formula, case, functional, remark, O 1s core-level shift (CLS) from the mean O binding energy in the pristine film [eV]
amorphous InGaZnO₄ generated with a cooling rate of 3 K/ps, "O atom (neighbours Ga at 1.78 Å (which has 4 O), Zn at 1.98 Å (4 O), In at 2.08 Å (6 O); 3.25 Å from the defect) at an O vacancy with one H 3.4 Å away (charge -1; as H on metal; the missing O was bonded to 2 Ga and 2 Zn; the metals nearest to the vacant site are Zn at 1.3 Å, Zn at 1.6 Å, Ga at 2.3 Å, In at 2.8 Å and Ga at 3.2 Å)", HSE06 ΔSCF on r2SCAN geometries, "not checked against measurements; a learned potential made the glass; it may ionize in a larger cell; metals trap two of the electrons, and in HSE06 such forms are almost never as stable as charge +1; without the cell's charged background, about 0.2 eV higher per unit of positive charge", -0.56